DFT results

[DFT-PBEsol] added oxygen atom in amorphous VN, begun with parallel moments, mean over cells (remark: not checked against measurements; a most stable site has a host atom moved to another place, and a lower one may have been missed; the glass itself settled at a site, which makes this unsure; the magnetic state may change with the impurity at a site; a learned potential made the glass): zero-point correction to the solution energy at the most stable site (from triplet O2 gas) = 0.04 eV